{"compound": "monoclinic nickel pyrovanadate", "space_group": "C2/c, monoclinic", "method": "AM05", "remark": "not the ground state", "largest local spin magnetic moment μ_spin [Bohr magnetons]": 1.505}
{"compound": "Ti2NiB2", "space_group": "P4/mbm", "system": "Cu substituting for Ni, 1 in 8", "method": "r2SCAN meta-GGA", "density of states within about 0.4 eV of the Fermi energy [states/eV per atom]": 0.581}
{"compound": "GeS2", "space_group": "I-42d", "system": "In substituting for Ge, 1 in 16", "method": "B3PW91", "remark": "doubtful", "total spin magnetic moment of the cell [Bohr magnetons]": 1}
{"compound": "D019 Ti3Sn", "space_group": "P63/mmc, hexagonal", "system": "Nb dopant on a Sn site (Nb_Sn), 1 in 6", "method": "HSE06 hybrid DFT", "substitutional energy [eV]": 1.76}
{"compound": "monoclinic ordered PbS0.4Se0.4Te0.2", "space_group": "Cm, monoclinic", "system": "Sb dopant on a Pb site (Sb_Pb) (next to 3 S and 3 Se), 1 in 15", "method": "vdW-DF2", "remark": "doubtful: it includes the strain energy of another functional's geometry", "substitutional energy [eV]": 1.88}
{"compound": "orthorhombic Sr5InGe2", "space_group": "Fmmm, orthorhombic", "system": "neutral Sr vacancy defect (Vac_Sr) (14-fold site), 32-atom cell, from the pure elements", "method": "PET-MAD-S 1.6 (machine-learned potential)", "E_form [eV]": 1.56}
{"compound": "triclinic CaSi2O5", "system": "Sb dopant on a Si site (Sb_Si) (site 5 of 5), 1 in 8", "method": "r2SCAN meta-GGA", "substitutional energy [eV]": 7.26}
{"compound": "monoclinic BaHBrCl", "space_group": "Pm, monoclinic", "method": "r2SCAN meta-GGA", "remark": "doubtful", "orientationally averaged effective hole mass (harmonic average) [mₑ]": 1.134}